Computed values

With HSE, we obtain for a (11-20)-oriented film of FeO<sub>2</sub>Pt (about 8 Å thick (on the ordered crystal's own axes), with Cr for the outermost Fe) a net magnetic moment of 0.38 μB per atom.

Calculations on VSe2 (space group P-6m2) with HSE06+D3(BJ) yield a largest spin moment on one atom of 1.348 μB.

Calculations on Pt substituting for Rh (site 1 of 3) in Ru4Rh3Co5 (space group P3m1) (16.7% Pt) with r²SCAN yield a density of states within about 0.4 eV of the Fermi level of 1.015 states/eV per atom, a spin polarisation near the Fermi level of -10.95 %, a net spin moment of the cell of 20.87 μB and a largest spin moment on one atom of 2.095 μB.

Calculations on the (110) tetragonal BiTaTi<sub>2</sub> surface (space group No. 123) (4.9 Å film) with GGA-PBEsol yield a theoretical band gap of 0.00 eV.

With GGA-PBEsol, we obtain for Se<sub>Te</sub> (next to 3 Ag and 3 Sb) in rhombohedral Ag<sub>4</sub>GeSb<sub>3</sub>Te<sub>8</sub> (space group No. 166) (1 in 16) a substitution energy of -0.17 eV.

Calculations on Zn<sub>Pd</sub> in tetragonal AgCa<sub>4</sub>Pd (space group No. 124) (1 in 4) with HSE yield a substitution energy of 1.34 eV.

With OFR2, we obtain for orthorhombic AsIn<sub>4</sub>PSb<sub>2</sub> (space group No. 38) a volume of 30.4 Å³ per atom.

Calculations on Y4IrSi7 (space group Cmcm) (far pair) with HSE (remark: doubtful: it includes the strain energy of another functional's geometry) yield an interaction energy of the pair (negative for attraction) of 0.877 eV.

Calculations on the (001) monoclinic Cr<sub>2</sub>ScTe<sub>4</sub> surface (space group No. 12) (12.2 Å film) with HSE yield a work function of 5.02 eV.

With HSE, we obtain for hexagonal KSbZn (space group No. 187) a theoretical smallest direct gap of 1.230 eV.

Calculations on the (110) triclinic CuO<sub>6</sub>Y<sub>3</sub> surface (space group No. 2) (8.6 Å film) with r²SCAN yield an electron affinity of 4.64 eV.

With SOGGA11, we obtain for neutral Li<sub>Zr</sub> in cubic LiRhSnZr (space group No. 216) (32-atom cell) a theoretical widest gap near the Fermi level of 1.268 eV and a theoretical gap between filled and empty levels of 0.000 eV.

Calculations on the (100) orthorhombic AlGaN<sub>2</sub> surface (space group No. 29) (13.6 Å film) with TPSS yield a theoretical band gap of 2.27 eV.

With GGA-PBEsol, we obtain for Sb<sub>Co</sub> in D019 Co<sub>3</sub>W (space group No. 194) (1 in 18) a density of states within about 0.4 eV of the Fermi level of 0.920 states/eV per atom, a net spin moment of the cell of 0.000 μB and a largest spin moment on one atom of 0.000 μB.

Calculations on hexagonal In<sub>5</sub>PtY<sub>3</sub> (space group No. 189) with GGA-PBEsol (remark: without LO-TO splitting) yield a highest zone-center phonon frequency of 171 cm⁻¹.

Calculations on tetragonal Al<sub>5</sub>Ru (space group No. 140) with HSE yield a bulk modulus of 113 GPa.

Calculations on the (100) tetragonal Rh<sub>3</sub>Ru surface (space group No. 139) (9.4 Å film) with r²SCAN yield a mean distance to the nearest neighbour of 2.618 Å, a distance between the film's outermost nuclei of 7.464 Å and a shortest distance between two atoms of 2.587 Å.

With GGA-PBEsol, we obtain for tetragonal In<sub>2</sub>Ir<sub>2</sub>Sr (space group No. 129) (remark: without LO-TO splitting) a highest zone-center phonon frequency of 207 cm⁻¹.

Calculations on In2Al3As5 (space group Cm) with HSE yield a formation energy of -0.51 eV per atom.

Calculations on orthorhombic AlAuMg<sub>2</sub> (space group No. 69) with EAM (force field) (remark: doubtful: it relaxed to a cell whose proportions differ from the given one's by over 8%) yield a volume of 19.0 Å³ per atom.

With DFT-LDA, we obtain for Sn<sub>Al</sub> (4-fold site) in orthorhombic Al<sub>9</sub>Pd<sub>2</sub>Sr<sub>3</sub> (space group No. 71) (3.7% Sn) (remark: doubtful: the cells may differ in a second way, such as a distortion that only some of them made, so their differences needn't come from the stated change) a density of states within about 0.4 eV of the Fermi level of 0.393 states/eV per atom.

Calculations on the (100) tetragonal Ba<sub>4</sub>ClSbTe<sub>2</sub> surface (space group No. 139) (13.7 Å film) with GGA-PBEsol yield a surface energy of 0.29 J/m².

With HSE, we obtain for rhombohedral BaGe<sub>2</sub>Ni (space group No. 166) a density of states within about 0.2 eV of the Fermi level of 0.327 states/eV per atom and a mean Fermi velocity of 6.566 10⁵ m/s.

Calculations on neutral C<sub>i</sub> in tetragonal AlMnPd<sub>6</sub> (space group No. 123) (32-atom cell, from the pure elements) with BEEF-vdW (remark: doubtful: it includes the strain energy of another functional's geometry) yield a formation energy of 1.47 eV.